Computed values

rev-vdW-DF2 gives substitutional H at the Ti site 5.1 Å below the Si/Ti-terminated TiSi(210) surface (axes b < c < a, H sits at the side of the vacancy, whose formation is included) a signed vertical distance of H above the clean slab's top atoms of -4.13 Å, a H displacement from the ideal lattice site of 2.03 Å, a H–Ti nearest-neighbour distance of 1.94 Å, a net charge on hydrogen (Bader partitioning) of -0.45 e and a maximum atomic displacement d_max in the host of 0.17 Å.

r²SCAN on HSE06 geometries predicts that the B–Si complex (B_Al–Si_Al) in wurtzite AlN (charge 0, spin 1/2, about C1 symmetry, nucleus: Al with 4 N at 1.88 to 1.95 Å, 3.21 Å from the atom with the most spin) (remark: the isotropic part lacks core polarization) has an isotropic component of the aluminum-27 hyperfine interaction of 92.3 MHz and a ²⁷Al dipolar hyperfine coupling b (A∥ = a_iso + 2b) of 3.14 MHz.

HISS predicts that an O vacancy with added N near the interface of orthorhombic Hf0.5Zr0.5O2(100) on amorphous Al2O3 (0.0 Å into the amorphous Al2O3 from interface 1) (remark: one site in one model; a metastable level in HSE06; the same calculation in HSE06 missed its lab check) has a (+3/+2) charge transition level above the VBM of orthorhombic Hf₀.₅Zr₀.₅O₂ of 2.13 eV.

binary-encounter-Bethe (BEB) theory on G0W0 levels//ωB97X-D3(BJ) predicts that gaseous GeH3F (name: fluorogermane) (remark: this method missed its lab check) has a peak total electron-impact ionisation cross-section of 5.29 Å².

TASK gives interstitial carbon near the interface between amorphous SiO₂ and the underlying amorphous InGaZnO₄ (d = 1.4 Å into a-InGaZnO₄ (interface 2), coordination 1 Ga + 2 O for charge +2 and 2 O + 1 Zn for charge 0) (remark: one site in one model; includes a wider rearrangement of the stack; the defect moves or rebonds away from this site; not converged with the cell's size; the same calculation in HSE06 missed its lab check) an E(+2/0) − EV, with EV of amorphous InGaZnO₄ of 1.41 eV.

HSE06//r²SCAN+rVV10 predicts that the removal of one surface atom as Si(g) on S/Si(100), coverage 6.8 S nm⁻², adsorbed on the clean p(2×2) buckled-dimer reconstruction (surface unit cell of 1.18 nm²) (remark: not checked against measurements; a rebuilt layer, which a real surface needn't reach; an upper bound) has an E_removal (easiest site found, any ligands from the surface) of 5.80 eV.

DFT-r2SCAN predicts that Re diffusion along the Rh(111)/Al-terminated α-Al₂O₃(0001) coincidence interface (3:1 surface unit cells, twist angle 30°, in-plane strain in Al₂O₃ of -2.2% and -2.2%) (remark: this method missed its lab check; an idealized interface; the cell's two interfaces act on each other across the thin layer) has an activation energy for diffusion along [1̄01] (including any defect formation energy) of 3.76 eV and an activation energy for diffusion along [12̄1] (including any defect formation energy) of 3.76 eV.

r²SCAN-D4//ωB97X-D3(BJ) gives the reaction of Cu(dmap)2 with OH in the gas phase to form Cu(CH₃N(CH₃)CHCH(CH₃)O)(dmap) + H₂O (dmap: 1-dimethylamino-2-propoxide) (remark: the same calculation in ωB97M-V missed its lab check on activation energies; spin-contaminated) a singlet TS enthalpy relative to isolated reactants (T = 298 K) of -53.3 kJ/mol.

HSE06//r²SCAN+rVV10 predicts that the reaction OH(surface) + 1/2 F2(g) → F(surface) + 1/2 O2(g) + 1/2 H2(g) on rearranged form of hydroxylated tetragonal SrTiO3(001), SrO-ended, with OH that bridge two Sr and lattice OH, after replacing 6.6 OH per nm² by F (1.21 nm² cell) (remark: not checked against measurements) has a mean energy change of the reaction on going from zero to this coverage of -0.94 eV.

DFT-PBEsol predicts that the band of the O-H stretch of hydrogen-bonded OH bonded to Ga and In (the higher in wavenumber of 2 such; one mode per cell) at the reacting site after the step O-H* + O-WF5* → (O)2WF4* + HF (earlier: WF6 binds at O-H and loses F as HF) on amorphous InGaZnO4 with 6.9 OH per nm² (1.2 nm² cell) (remark: one small patch, and a learned potential made the glass; the product may have lower forms) has a mean bond length ⟨r⟩ of the stretching bonds of 0.987 Å.

LAK on r²SCAN geometries gives an O atom (bonded to 2 Ga and 1 Zn; 3.47 Å from the defect) at interstitial H (charge -1; as H on metal; nearest metals Zn at 1.7 Å, Zn at 1.7 Å, Ga at 3.1 Å, Ga at 3.2 Å and Ga at 3.4 Å) in amorphous Ga-Zn mixed oxide with a molar Ga-to-Zn ratio of 1:1 (remark: such values missed their lab check; a learned potential made the glass; usually not the lowest form at this charge) a ¹⁷O quadrupole coupling constant (C_Q) of 3.86 MHz.

ωB97M-V//r²SCAN+rVV10 gives the ligand transfer F* + SiCl3(CH3) → Cl* + SiFCl2(CH3), which hands Cl to the added Zr atom (originally bonded to 6 F) on β-phase ZrF₄(100) with a single added ZrF₄ unit (surface unit cell of 1.54 nm²) (remark: r2SCAN+rVV10 missed its lab check on barriers) an intrinsic barrier from the adsorbed state of 0.63 eV, a TS energy relative to separated reactants of 0.09 eV, a reverse activation energy from the adsorbed products of 0.87 eV and an overall activation energy with desorption included, taken as the largest climb from any state to a later one of 0.76 eV.

DFT-r2SCAN gives P substituting for Ti in amorphous Ti₄₇N₃₃O₂₀ (mean across local environments, one per site) (remark: a learned potential made the glass) a Bader partial charge of phosphorus of 0.58 e, a Bader volume of P of 14.0 Å^3, a magnetic moment per P atom of 0 Bohr magnetons and a shortest interatomic distance from P of 1.72 Å.

PBEsol ΔSCF on r²SCAN+rVV10 geometries gives a C atom (bonded to O, and to Ti of the surface) of intact adsorbed CO on bare, unpassivated (101) surface of the anatase polymorph of TiO₂ (surface coverage 0.86 nm⁻²) (remark: less sure, as electrons probably drifted into a level that the hole pulls down) a C 1s BE (vs. E_vac of the adsorbate-free surface, one-point calibration to experiment) of 294.09 eV.

r²SCAN+rVV10 with PBEsol's Born charges and ε∞ predicts that the perovskite compound GdScO₃ (-2% biaxial strain in the (110) film plane, Pnma symmetry, pseudocubic axes a ≤ b, one domain, cell shape and volume fixed, 0 K) (remark: not checked against measurements) has an average static permittivity ⟨εs⟩ of 24.4, a zero-frequency dielectric constant for E ⊥ film plane of 21.8, a static dielectric constant ε0 in the a direction of 23.9, a static dielectric constant along b of 23.9 and a static permittivity parallel to the c axis of 25.4.

DFT-r2SCAN predicts that a substitutional carbon defect (C_Si) near the SiO₂-on-SiC interface (4H polytype, (112̄0) plane) (site in the amorphous SiO₂ film, 2.0 Å off interface 2, bonds to 1 carbon and 3 oxygen) (remark: one site in one model; includes a wider rearrangement of the stack; not converged with the cell's size; its depth differs with its charge; the same calculation in HSE06 missed its lab check) has a disproportionation energy U_eff for 2 D^q → D^(q+1) + D^(q−1), q = 0 of 1.89 eV and a disproportionation energy U_eff for 2 D^q → D^(q+1) + D^(q−1), q = -1 of -0.04 eV.

ωB97X-D3(BJ) predicts that an intermediate in the gas-phase formation of Al(CH₃)F₂ and Ga(CH₃)₂F from AlF₃ and Ga(CH₃)₃ via ligand exchange (singlet state, old and new bonds both present) has a Ga-F bond distance (bond that forms during the reaction) of 2.03 Å and a Mayer bond order of the new Ga–F bond made by the reaction of 0.35.

DFT-r2SCAN gives the Se–H complex (Se_S–Hᵢ) in 2H-MoS₂ in P6₃/mmc (2H polytype, at the measured lattice, charge +1, C3v symmetry, local vibrational mode: the 2nd highest of 2, a bend or wag of H across its bond to S, 2-fold degenerate) a vibrational frequency in the harmonic approximation of 530 cm-1 and a harmonic mode frequency computed with fewer finite displacements for comparison across exchange-correlation functionals of 535 cm-1.

PBEsol ΔSCF on r²SCAN+rVV10 geometries gives a Mg atom (in C5H5Mg; bonded to 5 C, and to 3 O of the surface) of the adsorbed product of the step O-H* + MgCp2 → O-Mg(C5H5)* + CpH on hydroxyl-terminated beta-Ga₂O₃ (010) surface carrying 5.8 OH/nm² at terminal sites and 5.8 OH/nm² at bridging sites (surface coverage 0.73 nm⁻²) (remark: not checked against measurements; the product may have lower forms) a Mg 2p3/2 binding-energy shift from the gas-phase MgCp2 reference (Mg bonded to 10 C) of -1.45 eV.

transition-state theory on r²SCAN+rVV10 gives the reaction Al-O + CH3OH → Al-OCH3 + H-O of one molecule with one Al-O bond in amorphous LaAlO3 (at one 1.78 Å bond picked for a low transition state and for a low product, with the attacked Al bonded to 4 O, and the leaving O to 3 Al and 1 La at angles of 91°, 92° and 175° to the bond) (remark: not checked against measurements; a learned potential made the glass; other bonds change too; may be several orders of magnitude too high; the search is unsure in glasses with a metal; the attacked bond doesn't fully break; no tunnelling or back reaction) an intrinsic rate constant at 25 °C with the molecule in place at the bond (log10 of the value in s⁻¹) of 7.4 and a base-10 logarithm of the per-bond reaction rate in s⁻¹ under equilibrium with the gas phase (p = 1 bar, T = 25 °C) of -5.5.

DD-r²SCAN predicts that an Y substitutional on Zr (Y_Zr) in baddeleyite (ZrO₂) (N↑ − N↓ equivalent to 2 μB at q = +1 and 1 μB at q = 0, higher-lying local minimum at q = 0) (remark: the same atoms are lower as another defect; such values missed their lab check) has an effective phonon frequency ħΩ for charge state +1 in the +1/0 configuration coordinate diagram of 27 meV, an energy released on relaxing charge state 0 from the equilibrium geometry of charge state +1 to its own of 1.32 eV, a Huang–Rhys factor in charge state 0, starting from the geometry of charge state +1 of 39 and an effective phonon frequency ħΩ for charge state 0 in the +1/0 configuration coordinate diagram of 29 meV.

rev-vdW-DF2 gives CH2OH adsorbed on Ru(0001) precovered with 3.1 Me-amd per nm² (1.59 nm² cell, Me-amd: N,N'-dimethylacetamidinate) (remark: this method missed its lab check on clean surfaces) a formation energy w.r.t. CH₄(g) + H₂O(g) + H₂(g) of 1.25 eV.

DFT-HSE06 gives a Hf atom (bonded to 6 O at 1.95 to 2.33 Å; 3.3 Å from the defect's centre; 3.3 Å into the amorphous HfO2 from the SiO2/HfO2 interface nearest the channel's lower face) at an O vacancy (charge 0; 4.8 Å into the amorphous HfO2 from the SiO2/HfO2 interface nearest the channel's upper face) in a stack of HfO₂/SiO₂ on a (110)-oriented silicon substrate (remark: one small model of the interface) a ground-state IAO charge of Hf of 1.55 e.

DFT-r2SCAN predicts that CaO in Fm3̄m (tensile loading in the [100] direction, uniaxial stress state) has a deformation energy ΔE at 1% strain in tension of 0.8 meV per atom, a deformation energy ΔE at 2.5% strain in tension of 4.9 meV per atom, a deformation energy ΔE at 5% strain in tension of 17.8 meV per atom and a deformation energy ΔE at 7.5% strain in tension of 36.3 meV per atom.

B3LYP-D4/C-PCM predicts that B-N bond hydrolysis of B(NH₂)(OH)-NHB(NH₂)₂ (BN cluster model) in water (model with 3 extra explicit waters, reacting associatively in pure water) (remark: this method missed its lab check) has a Gibbs free energy rise ΔG (25 °C, between the two barrier-defining points of ωB97M-V) of 79.3 kJ/mol.

DFT-HSE06 predicts that the O–Zn complex (O_P–Zn_Ga) in zinc-blende GaP in F4̄3m (charge -1, spin 1/2, about Cs symmetry, nucleus: P with 4 Ga at 2.35 to 2.39 Å, 2.39 Å from the atom with the most spin) (remark: this charge is never the stable one; the isotropic part lacks core polarization) has a ³¹P Fermi contact hyperfine constant of 92.6 MHz and an axial hyperfine parameter b of phosphorus-31 (with A∥ = a + 2b) of 13.9 MHz.

DFT-HSE06 predicts that an N vacancy near the interface of SiO2 on Si3N4 (model 2) (d = 2.2 Å from interface 2 into a-Si₃N₄, local coordination 3 × Si) (remark: one site in one model; a metastable level; not converged with the cell's size; this method missed its lab check) has an E(+3/+2) − EV, with EV of amorphous Si₃N₄ of 2.46 eV, an Ec − E(+3/+2), amorphous Si₃N₄ of 1.98 eV, an E(+3/+2) − EV, with EV of amorphous SiO₂ of 5.08 eV and an Ec − E(+3/+2), amorphous SiO₂ of 2.39 eV.

TASK on r²SCAN geometries predicts that ZnO:Ta (P63mc, [Ta] = 2.6×10²¹ cm⁻³, 6.25% of Zn sites) (neutral dopant array, unrelaxed cell (undoped r2SCAN lattice), site symmetry 1, SOC off) (remark: not checked against measurements) has a calculated band gap Eg of the undoped host of 2.068 eV.

HSE06 ΔSCF on r²SCAN geometries gives a Ga atom (neighbours O at 1.88, 1.91, 1.95, 1.96 and 1.98 Å; nearest metal Ga at 2.71 Å) in amorphous Ga-Zn mixed oxide with a molar Ga-to-Zn ratio of 5:1 (quenched, defect-free, sample ID 3) (remark: not checked against measurements; a learned potential made the glass) a Ga 2p core-level binding energy shift relative to the Ga average in the defect-free film of -0.20 eV.

DFT-PBEsol gives tetragonal (P42/nmc) HfO2 with Sc on 6.25% of the cation sites and compensating vacancies on 1.56% of the O sites (clamped to the polar phase's (111) plane at -1% biaxial strain, in its own lowest orientation, one quasi-random Hf30Sc2O63 cell) (remark: the same calculation in r2SCAN+rVV10 missed its lab check; the tetragonal cell is distorted, and is tetragonal only on average) an energy referenced to the polar Pca21 film of 37.1 meV per formula unit.

TASK on r²SCAN+rVV10 geometries gives a shorted capacitor of polar (Pca21) ZrO2 (001) between W(110) electrodes (8 cation planes thick, bcc W strained to fit the film, abrupt single-domain model, polarization counted from cubic fluorite, with 1 O added for each outermost cation at its top interface, at the bottom electrode) (remark: the same calculation in r2SCAN+rVV10 missed its lab check; includes any change in the interface's bonding) an electron barrier change ΔΦn upon polarization switching (away from the electrode minus toward it) of -0.48 eV.

DFT-r2SCAN gives a Zn substitutional on In (Zn_In) in InAl₃P₄ in P4̄3m (ordered phase of the alloy) a N_unpaired (q = 0) of 1, a N_unpaired (q = -1) of 0.0 and a μ_Zn in the PAW sphere at defect charge state q = 0 of 0.04 Bohr magnetons.